Simulation summary

At the HSE06 on r2SCAN geometries level, an O atom (bonded to 2 Ga and 2 Zn; to 1 Ga and 2 Zn without the defect; 3.19 Å from the defect) at an O vacancy with one H 2.5 Å away (charge -1; as H on metal; the missing O was bonded to 1 Ga and 2 Zn; the metals nearest to the vacant site are Ga at 1.6 Å, Zn at 1.7 Å, Zn at 2.2 Å, Ga at 2.9 Å and Ga at 3.3 Å) in a-Ga-Zn-O (cation ratio Ga:Zn = 1:1) (remark: such values missed their lab check; a learned potential made the glass; metals trap two of the electrons) shows a ¹⁷O NMR quadrupolar coupling parameter C_Q of -3.16 MHz. At the r2SCAN level, an O atom (bonded to 1 In and 2 Ga; 2.94 Å from the defect) at an O vacancy (charge 0; the missing O was bonded to 3 Ga; nearest metals Ga at 1.5 Å, Ga at 1.6 Å, Ga at 2.3 Å, In at 3.5 Å and Ga at 3.7 Å) in a-In-Ga-O (cation ratio In:Ga = 1:5) (remark: not checked against measurements; a learned potential made the glass; with the core hole its sign may differ) shows a ΔEB(O 1s, initial state) with respect to the pristine-film O average of 0.04 eV and a defect-induced initial-state shift in the O 1s binding energy of the same atom of -0.22 eV. At the r2SCAN on HSE06 geometries level, Re on Mg's site in MgO (Fm-3m) (charge +2, spin 3/2, about Oh symmetry, nucleus: O with 1 Re at 2.04 Å and 5 Mg at 2.15 to 2.22 Å, 2.04 Å from the atom with the most spin, mean of 6 alike) shows an oxygen-17 quadrupole coupling constant (QCC) of -3.10 MHz and an atomic spin population (Voronoi partitioning) of 0.123 electrons. At the HSE06 on r2SCAN+rVV10 geometries level, Ruddlesden-Popper Sr4Ti3O10 with 2 Ca for Sr in 2 formula units (lowest arrangement found, stress-free, space group Pc) (remark: not checked against measurements; the Ruddlesden-Popper cell can't hold tilts that may lower it) shows a calculated electronic band gap of 3.44 eV. At the PBEsol ΔSCF on r2SCAN+rVV10 geometries level, an O atom (in O2; bonded to O, and to Si of the surface) of reacted O3 (split into O2 (on Si) and H2NO (with NH2 from the slab, with no bond to the surface)) on amorphous Si2N2O with 1.7 NH2, 3.4 OH and 3.4 NH per nm² (coverage 0.85 per nm²) (remark: its lab check passed, but had no case like this; one small patch, and a learned potential made the glass; the surface is metastable, as it has a lower form; other products may be lower) shows a BE(O 1s) relative to E_vac of the surface prior to adsorption (single-line experimental calibration) of 538.17 eV and an O 1s BE shift from the substrate signal of 1.82 eV. At the RPBE on r2SCAN geometries level, vacancy-assisted Pd migration in zirconium carbide ZrC (Fm-3m) (on C's site, paired with a vacancy of C) (remark: not checked against measurements) shows a vacancy–solute binding energy, positive for attraction of 0.17 eV. At the HSE06 level, a pair made of a C-on-Al substitution and a Mg-on-Al substitution in alpha-Al2O3 (R-3c) (charge +2, spin 1, about C1 symmetry, nucleus: O with 3 Al at 1.86 to 2.06 Å, 2.75 Å from the atom with the most spin) shows an isotropic hyperfine parameter a for ¹⁷O of -25.0 MHz, an electron–nuclear dipolar coupling constant T for ¹⁷O (A∥ = A_iso + 2T) of -58.7 MHz, an oxygen-17 quadrupole coupling constant (QCC) of -12.2 MHz, a quadrupolar asymmetry parameter ηQ of 0.23, an atomic spin population (Voronoi partitioning) of 0.752 electrons and an atomic s spin population ρs (PAW sphere) of 0.012 electrons. At the ωB97X-D3(BJ) level, the gas-phase abstraction Cu(dmap)2 + OH → Cu(CH3N(CH3)CH2C(CH3)O)(dmap) + H2O (dmap: 1-dimethylamino-2-propoxide) shows a reacting C-H bond length in reactant 1 of 1.12 Å, a Mayer bond order of the first reactant's reacting carbon–hydrogen bond of 0.91, a net charge on the Cu atom in reactant 1 by Hirshfeld partitioning of 0.57 e and a Hirshfeld (stockholder) charge on the carbon atom at the site of reaction in the first reactant of -0.01 e. According to r2SCAN+rVV10, the etch step (*Si)GeBr3 + Br2(g) → *SiBr + GeBr4(g) (Br2 breaking the last Ge-Si back bond) on Si(111):H (1 H per top Si) (1.15 nm² cell) has a ΔZPE for reactant adsorption of 0.01 eV and a ΔZPE of reaction (isolated reactants to isolated products) of 0.02 eV. At the PBEsol level, the band of the bend of OH bonded to Ga (2 modes per cell) at the reacting site before the step O-H* + O-SiH2(NHtBu)* → (O)2SiH2* + tBuNH2 (earlier: SiH2(NHtBu)2 binds at O-H and loses NHtBu as tBuNH2) on InGaZnO4 (amorphous, surface OH: 6.9 nm⁻²) (1.2 nm² cell) (remark: not checked against measurements; one small patch, and a learned potential made the glass; rough, from few k-points) shows an infrared intensity per cell, sum of the two in-plane polarizations of 120 km/mol. According to PBEsol, vacancy-compensated Ba-doped Pca2₁ Hf0.25Zr0.75O2, Ba on 3.12% of cation sites and vacancies on 1.56% of O sites (stress-free, one quasi-random Zr24Hf7BaO63 cell) (remark: not checked against measurements) has an orientationally averaged ε∞ of 5.40. According to RPBE, an isolated tantalum adatom on the (0001) surface of cobalt subjected to 3% tensile biaxial strain has an adatom–Co bond length (shortest) at the lowest-barrier diffusion transition state of 2.26 Å, a transition-state height above the clean surface's topmost atom, for the lowest-barrier hop of 1.70 Å, a Bader charge at the transition state of the lowest-barrier hop of 0.65 e and a size of the adatom's Hirshfeld spin moment at the activated state of the easiest hop of 0.88 Bohr magnetons.